Computed values

* Ti-doped Σ7(111) twist grain boundary in fcc Cu, A = 1.16 nm² per solute: r2SCAN (remark: not checked against measurements) E(solute at its as-cleaved free-surface site) − E(solute on a substitutional site in bulk Cu) 0.21 eV